YPd2Si2 (space group I4/mmm), geometry optimized at the r²SCAN level
functional: r2SCAN + Boltzmann transport with a constant relaxation time
remark: this method missed its lab check on Hall coefficients for a constant mean free path
ordinary weak-field Hall coefficient at 295 K (negative if electron-like) (field along a): 1.02 ×10⁻¹⁰ m³/C
ordinary weak-field Hall coefficient at 295 K (negative if electron-like) (field along c): -1.22 ×10⁻¹⁰ m³/C
ordinary weak-field Hall coefficient at 295 K (negative if electron-like) (averaged over directions): 0.270 ×10⁻¹⁰ m³/C

B2 IrAl, geometry optimized at the r²SCAN level
functional: HSE06 + Boltzmann transport with a constant relaxation time
remark: the same calculation in r2SCAN missed its lab check on Hall coefficients for a constant mean free path; the mean Hall coefficient's sign depends on the scattering that is assumed
ordinary weak-field Hall coefficient at 295 K (negative if electron-like): -0.042 ×10⁻¹⁰ m³/C

Tl2PdSe2 (space group Pbam), relaxed using the r2SCAN functional, c the shortest axis and b the longest
functional: r2SCAN + spin-orbit coupling + Boltzmann transport with a constant mean free path
remark: the same calculation in r2SCAN missed its lab check; without dispersion, so weakly bound layers or chains may lie too far apart; its Fermi surface is small, so slight doping could change this greatly; it has a gap, or nearly one, in some functional, so may be no metal; so anisotropic that a polycrystal's value can lie far from the mean
ordinary weak-field Hall coefficient at 295 K (negative if electron-like) (field along a): -85.8 ×10⁻¹⁰ m³/C
ordinary weak-field Hall coefficient at 295 K (negative if electron-like) (field along b): -622 ×10⁻¹⁰ m³/C
ordinary weak-field Hall coefficient at 295 K (negative if electron-like) (field along c): -112 ×10⁻¹⁰ m³/C
ordinary weak-field Hall coefficient at 295 K (negative if electron-like) (averaged over directions): -273 ×10⁻¹⁰ m³/C

SrAuCd (space group Pnma), at the r2SCAN equilibrium geometry, lattice constants ordered b < a < c
functional: r2SCAN + spin-orbit coupling + Boltzmann transport with a constant relaxation time
remark: the same calculation in r2SCAN missed its lab check on Hall coefficients for a constant mean free path
ordinary weak-field Hall coefficient at 295 K (negative if electron-like) (field along a): 6.58 ×10⁻¹⁰ m³/C
ordinary weak-field Hall coefficient at 295 K (negative if electron-like) (field along b): -4.40 ×10⁻¹⁰ m³/C
ordinary weak-field Hall coefficient at 295 K (negative if electron-like) (field along c): 1.77 ×10⁻¹⁰ m³/C
ordinary weak-field Hall coefficient at 295 K (negative if electron-like) (averaged over directions): 1.32 ×10⁻¹⁰ m³/C

rhodium monosilicide (space group Pnma), at the r2SCAN equilibrium geometry, lattice constants ordered b < a < c
functional: HSE06 + Boltzmann transport with a constant relaxation time
remark: the same calculation in r2SCAN missed its lab check on Hall coefficients for a constant mean free path; the mean Hall coefficient's sign depends on the scattering that is assumed; so anisotropic that a polycrystal's value can lie far from the mean
ordinary weak-field Hall coefficient at 295 K (negative if electron-like) (field along a): -0.694 ×10⁻¹⁰ m³/C
ordinary weak-field Hall coefficient at 295 K (negative if electron-like) (field along b): 3.74 ×10⁻¹⁰ m³/C
ordinary weak-field Hall coefficient at 295 K (negative if electron-like) (field along c): 2.90 ×10⁻¹⁰ m³/C
ordinary weak-field Hall coefficient at 295 K (negative if electron-like) (averaged over directions): 1.98 ×10⁻¹⁰ m³/C

LaRu2Al2B (space group P4/mmm), geometry optimized at the r²SCAN level
functional: r2SCAN + Boltzmann transport with a constant mean free path
remark: this method missed its lab check
ordinary weak-field Hall coefficient at 295 K (negative if electron-like) (field along a): 8.68 ×10⁻¹⁰ m³/C
ordinary weak-field Hall coefficient at 295 K (negative if electron-like) (field along c): 1.61 ×10⁻¹⁰ m³/C
ordinary weak-field Hall coefficient at 295 K (negative if electron-like) (averaged over directions): 6.32 ×10⁻¹⁰ m³/C

1212-type TlSr2CaCu2O7, geometry optimized at the r²SCAN level
functional: HSE06 + Boltzmann transport with a constant relaxation time
remark: the same calculation in r2SCAN missed its lab check on Hall coefficients for a constant mean free path; a component's sign depends on the scattering that is assumed; so anisotropic that a polycrystal's value can lie far from the mean; numerically unsure, as it hardly conducts in one direction
ordinary weak-field Hall coefficient at 295 K (negative if electron-like) (field along a): -21.6 ×10⁻¹⁰ m³/C
ordinary weak-field Hall coefficient at 295 K (negative if electron-like) (field along c): 2.47 ×10⁻¹⁰ m³/C
ordinary weak-field Hall coefficient at 295 K (negative if electron-like) (averaged over directions): -13.5 ×10⁻¹⁰ m³/C

Ta3Ni2Si (space group Fd-3m), geometry optimized at the r²SCAN level
functional: PBEsol + Boltzmann transport with a constant mean free path
remark: the same calculation in r2SCAN missed its lab check; the mean Hall coefficient's sign depends on the scattering that is assumed
ordinary weak-field Hall coefficient at 295 K (negative if electron-like): -5.96 ×10⁻¹⁰ m³/C

BaOs2P2 (space group I4/mmm), geometry optimized at the r²SCAN level
functional: LAK + Boltzmann transport with a constant relaxation time
remark: the same calculation in r2SCAN missed its lab check on Hall coefficients for a constant mean free path; so anisotropic that a polycrystal's value can lie far from the mean
ordinary weak-field Hall coefficient at 295 K (negative if electron-like) (field along a): 1.60 ×10⁻¹⁰ m³/C
ordinary weak-field Hall coefficient at 295 K (negative if electron-like) (field along c): -4.90 ×10⁻¹⁰ m³/C
ordinary weak-field Hall coefficient at 295 K (negative if electron-like) (averaged over directions): -0.566 ×10⁻¹⁰ m³/C

Ni2In3 (space group P-3m1)
functional: r2SCAN + Boltzmann transport with electron-phonon scattering
remark: this method missed its lab check on Hall coefficients for a constant mean free path
ordinary weak-field Hall coefficient at 295 K (negative if electron-like) (field along a): 2.06 ×10⁻¹⁰ m³/C
ordinary weak-field Hall coefficient at 295 K (negative if electron-like) (field along c): 3.96 ×10⁻¹⁰ m³/C
ordinary weak-field Hall coefficient at 295 K (negative if electron-like) (averaged over directions): 2.69 ×10⁻¹⁰ m³/C
phonon-limited Hall mobility at 295 K (from the means over directions): 38 cm²/(V s)

Cs2AgAuCl6 (space group Fm-3m), geometry optimized at the r²SCAN level
functional: PBEsol + Boltzmann transport with a constant mean free path
remark: the same calculation in r2SCAN missed its lab check; without dispersion, so weakly bound layers or chains may lie too far apart; the mean Hall coefficient's sign depends on the scattering that is assumed
ordinary weak-field Hall coefficient at 295 K (negative if electron-like): -4.11 ×10⁻¹⁰ m³/C

CaCo2Si2 (space group I4/mmm), geometry optimized at the r²SCAN level
functional: LAK + Boltzmann transport with a constant mean free path
remark: the same calculation in r2SCAN missed its lab check
ordinary weak-field Hall coefficient at 295 K (negative if electron-like) (field along a): 1.86 ×10⁻¹⁰ m³/C
ordinary weak-field Hall coefficient at 295 K (negative if electron-like) (field along c): -2.19 ×10⁻¹⁰ m³/C
ordinary weak-field Hall coefficient at 295 K (negative if electron-like) (averaged over directions): 0.512 ×10⁻¹⁰ m³/C

Cu5Sn2Te7 (space group C2), r2SCAN structure, axes b < c < a
functional: PBEsol + Boltzmann transport with a constant relaxation time
remark: the same calculation in r2SCAN missed its lab check on Hall coefficients for a constant mean free path; without dispersion, so weakly bound layers or chains may lie too far apart
ordinary weak-field Hall coefficient at 295 K (negative if electron-like) (averaged over directions): 12.2 ×10⁻¹⁰ m³/C

ZrIn2 (space group I41/amd), geometry optimized at the r²SCAN level
functional: LAK + Boltzmann transport with a constant mean free path
remark: the same calculation in r2SCAN missed its lab check; a component's sign depends on the scattering that is assumed
ordinary weak-field Hall coefficient at 295 K (negative if electron-like) (field along a): 3.33 ×10⁻¹⁰ m³/C
ordinary weak-field Hall coefficient at 295 K (negative if electron-like) (field along c): 4.66 ×10⁻¹⁰ m³/C
ordinary weak-field Hall coefficient at 295 K (negative if electron-like) (averaged over directions): 3.78 ×10⁻¹⁰ m³/C

hexagonal cupric selenide, geometry optimized at the r²SCAN level
functional: r2SCAN + spin-orbit coupling + Boltzmann transport with a constant relaxation time
remark: the same calculation in r2SCAN missed its lab check on Hall coefficients for a constant mean free path; so anisotropic that a polycrystal's value can lie far from the mean
ordinary weak-field Hall coefficient at 295 K (negative if electron-like) (field along a): 3.99 ×10⁻¹⁰ m³/C
ordinary weak-field Hall coefficient at 295 K (negative if electron-like) (field along c): 7.70 ×10⁻¹⁰ m³/C
ordinary weak-field Hall coefficient at 295 K (negative if electron-like) (averaged over directions): 5.22 ×10⁻¹⁰ m³/C

B2 ScPt (space group Pm-3m), geometry optimized at the r²SCAN level
functional: r2SCAN + spin-orbit coupling + Boltzmann transport with a constant mean free path
remark: the same calculation in r2SCAN missed its lab check; the lattice has imaginary phonons at 295 K in one or more functionals
ordinary weak-field Hall coefficient at 295 K (negative if electron-like): 0.461 ×10⁻¹⁰ m³/C

gamma-MoC (space group P-6m2), r2SCAN structure
functional: r2SCAN + spin-orbit coupling + Boltzmann transport with a constant mean free path
remark: the same calculation in r2SCAN missed its lab check
ordinary weak-field Hall coefficient at 295 K (negative if electron-like) (field along a): 4.21 ×10⁻¹⁰ m³/C
ordinary weak-field Hall coefficient at 295 K (negative if electron-like) (field along c): 5.53 ×10⁻¹⁰ m³/C
ordinary weak-field Hall coefficient at 295 K (negative if electron-like) (averaged over directions): 4.65 ×10⁻¹⁰ m³/C

CaRh2Si2 (space group I4/mmm), geometry optimized at the r²SCAN level
functional: r2SCAN + Boltzmann transport with a constant relaxation time
remark: this method missed its lab check on Hall coefficients for a constant mean free path; the mean Hall coefficient's sign depends on the scattering that is assumed
ordinary weak-field Hall coefficient at 295 K (negative if electron-like) (field along a): 3.43 ×10⁻¹⁰ m³/C
ordinary weak-field Hall coefficient at 295 K (negative if electron-like) (field along c): -0.207 ×10⁻¹⁰ m³/C
ordinary weak-field Hall coefficient at 295 K (negative if electron-like) (averaged over directions): 2.22 ×10⁻¹⁰ m³/C

MoNiP (space group P-62m), r2SCAN structure
functional: HSE06 + Boltzmann transport with a constant mean free path
remark: the same calculation in r2SCAN missed its lab check
ordinary weak-field Hall coefficient at 295 K (negative if electron-like) (field along a): -6.59 ×10⁻¹⁰ m³/C
ordinary weak-field Hall coefficient at 295 K (negative if electron-like) (field along c): -5.48 ×10⁻¹⁰ m³/C
ordinary weak-field Hall coefficient at 295 K (negative if electron-like) (averaged over directions): -6.22 ×10⁻¹⁰ m³/C

LuOs2Si2 (space group I4/mmm), r2SCAN structure
functional: r2SCAN + Boltzmann transport with a constant mean free path
remark: this method missed its lab check
ordinary weak-field Hall coefficient at 295 K (negative if electron-like) (field along a): 1.71 ×10⁻¹⁰ m³/C
ordinary weak-field Hall coefficient at 295 K (negative if electron-like) (field along c): 2.54 ×10⁻¹⁰ m³/C
ordinary weak-field Hall coefficient at 295 K (negative if electron-like) (averaged over directions): 1.99 ×10⁻¹⁰ m³/C

tetragonal titanium(II) hydride, geometry optimized at the r²SCAN level
functional: PBEsol + Boltzmann transport with a constant mean free path
remark: the same calculation in r2SCAN missed its lab check
ordinary weak-field Hall coefficient at 295 K (negative if electron-like) (field along a): -0.783 ×10⁻¹⁰ m³/C
ordinary weak-field Hall coefficient at 295 K (negative if electron-like) (field along c): -5.44 ×10⁻¹⁰ m³/C
ordinary weak-field Hall coefficient at 295 K (negative if electron-like) (averaged over directions): -2.34 ×10⁻¹⁰ m³/C

Zr2Ni2Sn (space group P42/mnm), r2SCAN structure
functional: r2SCAN + Boltzmann transport with a constant mean free path
remark: this method missed its lab check; the mean Hall coefficient's sign depends on the scattering that is assumed; the bands' parts of the mean Hall coefficient nearly cancel, so unequal scattering could change even its sign
ordinary weak-field Hall coefficient at 295 K (negative if electron-like) (field along a): -4.50 ×10⁻¹⁰ m³/C
ordinary weak-field Hall coefficient at 295 K (negative if electron-like) (field along c): 9.48 ×10⁻¹⁰ m³/C
ordinary weak-field Hall coefficient at 295 K (negative if electron-like) (averaged over directions): 0.162 ×10⁻¹⁰ m³/C

La3MgBi5 (space group P63/mcm), geometry optimized at the r²SCAN level
functional: LAK + Boltzmann transport with a constant mean free path
remark: the same calculation in r2SCAN missed its lab check; without dispersion, so weakly bound layers or chains may lie too far apart; a component's sign depends on the scattering that is assumed
ordinary weak-field Hall coefficient at 295 K (negative if electron-like) (field along a): -3.73 ×10⁻¹⁰ m³/C
ordinary weak-field Hall coefficient at 295 K (negative if electron-like) (field along c): 15.8 ×10⁻¹⁰ m³/C
ordinary weak-field Hall coefficient at 295 K (negative if electron-like) (averaged over directions): 2.79 ×10⁻¹⁰ m³/C

Lu5In3 (space group P63/mcm), geometry optimized at the r²SCAN level
functional: HSE06 + Boltzmann transport with a constant mean free path
remark: the same calculation in r2SCAN missed its lab check; a lower, magnetic state may exist; a component's sign depends on the scattering that is assumed
ordinary weak-field Hall coefficient at 295 K (negative if electron-like) (field along a): 4.99 ×10⁻¹⁰ m³/C
ordinary weak-field Hall coefficient at 295 K (negative if electron-like) (field along c): -1.69 ×10⁻¹⁰ m³/C
ordinary weak-field Hall coefficient at 295 K (negative if electron-like) (averaged over directions): 2.76 ×10⁻¹⁰ m³/C